Simulation summary

| Formula | Symmetry | Case | expt. | Method | Remark | Result |
|---|---|---|---|---|---|---|
| In2TeSe | P63mc | sheet, 3 layers | - | SevenNet-l3i5+D3(BJ) (machine-learned potential) | - | cleavage energy 0.26 J/m^2 |
| GdSc4In3O12 | P3m1, No. 156 | - | - | MACE-MPA-0 (machine-learned potential) | - | V/N 12.3 A^3/atom |
| Ga2AlN3 | P3m1 | (11-20) surface, 9.5 Å film | - | PBE0@PBE | - | IP 6.99 eV |
| Ag2CuIn | P3m1, No. 156 | (11-20) face, 4.5 Å thick | - | DFT-PBE | doubtful | density of states within about 0.2 eV of the Fermi energy 0.432 states/eV per atom |
| Ru2NbVO8 | Immm, No. 71 | - | - | SevenNet-0 (machine-learned potential) | - | VRH shear modulus G 64.31 GPa; aggregate Young's modulus Y (VRH) 173.5 GPa; highest zone-center phonon frequency of the computed cell 662.0 cm-1 |
| ZrCoBi | F-43m, No. 216 | neutral bismuth on the cobalt site, 24-atom cell, chemical potentials of the pure elements | - | MACE-MPA-0+D3(BJ) (machine-learned potential) | - | E_f 6.11 eV |
| barium sulfide | P6_3/mmc, No. 194 | (11-20) face, 10.9 Å thick | BaS (cubic, Fm-3m): ionisation energy 4.9 eV (298 K, photoelectric threshold) | DFT (r2SCAN) | - | IP 4.12 eV |
| vacancy-ordered double perovskite rubidium hexabromostannate | Fm-3m, No. 225 | (111) face, 12.3 Å thick | - | PW91 | - | IP 6.28 eV |
| TiRuO4 | P-42_1m, No. 113 | (100) face, 7.0 Å thick | - | DFT (r2SCAN) | - | surface energy γ 1.49 J/m^2 |
| V2RhCoGe2 | Pmn2_1, No. 31 | (100) face, 7.4 Å thick | - | DFT-PBEsol | - | WF 4.68 eV |
| CsYAg8 | C2/m, No. 12 | (010) face, 9.4 Å thick | - | DFT-PBE | - | WF 3.59 eV |
| PdNiSi | P3m1, No. 156 | (11-20) face, 5.9 Å thick | - | DFT (r2SCAN) | doubtful: it includes the strain energy of another functional's geometry | surface energy γ 1.54 J/m^2 |